At the DFT-PBEsol level, Ta2Se5 (Pmm2) shows a DOS near EF (about ±0.4 eV) of 0.414 states/eV per atom. At the DFT-PBEsol level, ferric borate (FeBO3) (R-3c) (constrained to the ScBO3 lattice) shows a max. atomic spin moment ms of 3.904 μ_B. Measurements on unstrained FeBO3 (R-3c) find an ordered moment of 4.7 μB (for Fe, 77 K). At the DFT (LDA) level, HfZr2TiSi4 (Pmm2) shows a lattice constant a of 3.748 Å, a unit-cell parameter b of 7.506 Å, a lattice parameter c of 4.681 Å, a crystal density of 6.572 g/cm^3, an average nearest-neighbor distance ⟨dNN⟩ of 2.646 Å and a shortest Ti–neighbor distance in the first coordination shell of 2.593 Å. At the DFT-PBEsol level, AgPtCu (P3m1) shows a crystal density of 14.13 g/cm^3, an average nearest-neighbor distance ⟨dNN⟩ of 2.638 Å, a lattice constant a of 2.737 Å, a lattice parameter c of 6.639 Å and a mean bond length between the Ag site and its 12 nearest neighbours of 2.753 Å. According to PET-OMat-S (machine-learned potential), tantala (Ta2O5) (Pmm2) (-1% equibiaxial strain in (001)) has an elastic strain energy of 2.815 meV atom⁻¹ and an average in-plane normal stress (+ tensile, − compressive) of -3.525 GPa. According to DFT (LDA), TaSbO5 (Amm2) has a directional harmonic mean hole mass ⟨1/mh*⟩⁻¹ of 1.992 m₀. According to DFT-PBEsol, BaPbSn2O6 (P4/mmm) (+3.6% shear strain between [110] and [001]) has an elastic strain energy of 4.684 meV atom⁻¹ and a shear stress τ of 3.109 GPa. According to DFT-PBEsol, an atomically thin sheet of tantalum iridium telluride (TaIrTe4) (remark: doubtful: the gap is so narrow that the bands may be crossed or inverted) has a calculated direct band gap of 0.039 eV. According to PET-MAD-S 1.6 (machine-learned potential), TiVSiGe (Pm) (+1.6% biaxial strain in the (010) plane) has an atomic volume of 15 Å3/atom. According to DFT-PBE, Zr5CuPb3 (P6_3/mcm) (at 1 GPa) has a ΔV/V0 of -0.954 %. According to DFT-PBEsol, Co3Ir2Si10 (C2/m) has an atomic volume of 14 Å3/atom. According to r2SCAN+rVV10, Tl4AgInH8 (Cmmm) (remark: doubtful: it includes the strain energy of another functional's geometry) has a heat of formation of 0.4 eV per atom.